We ran rSCAN on Mg2Sc2InGaC4 (space group I-42m) (remark: doubtful: the cell and its end members may not have kept one structure) and found that its excess enthalpy over a mechanical mixture of P-4m2 MgScInC2 and P-4m2 MgScGaC2 is 5.741 meV/atom.